First-principles data

formula; space group; system; functional; result
TiMo2Se6; P3m1; -; rVV10; N(E) within ~0.4 eV of E_F 0.248 states/eV per atom
CoPtCu2; I-4m2; -; r2SCAN; average volume per atom 13 Å³ per atom
MnCo₂Ni₅; #42; -; WC; "N(E) within ~0.4 eV of E_F 1.111 states/eV per atom; spin polarization near E_F -53.87 %; largest atomic spin magnetic moment 3.291 μ_B"
TaW₂MoS₈; #8; substitutional phosphorus on the sulfur site (site 1 of 8), 1/32 substitution; r²SCAN+D3(BJ); ΔE_sub 1.9 eV